Calculated properties

Crystal & Theory & Ta-C bond length in the transition state (breaking bond) [Å] & C···H distance in the TS geometry (bond making) [Å] & Absolute value of the transition-state imaginary frequency, frozen slab [cm-1] & q$_{ads}$(TS), net Bader charge [e] & ZPE correction to the forward barrier [eV] \\
\hline
adsorbed Ta(C$_{2}$H$_{5}$)Br$_{4}$ + adsorbed H → adsorbed TaBr$_{4}$ + adsorbed C$_{2}$H$_{6}$ on Al-terminated Al$_{3}$Ta(110) & rev-vdW-DF2 & 2.51 & 1.41 & 740 & -1.81 & 0.01 \\